Calculated properties

We ran DFT (r2SCAN) on ScOI (space group R-3m) and found that its highest hole effective mass in any crystal direction is 4.05 mₑ, its VB1–VB2 splitting at the VBM is 0.00 eV, its minimum interband spacing to the next-higher band over near-edge electron states is 0.92 eV, its smallest separation ΔE<sub>min</sub> to the next band for near-edge hole states is 0.00 eV and its average in-plane hole effective mass (r2SCAN) is 0.47 mₑ.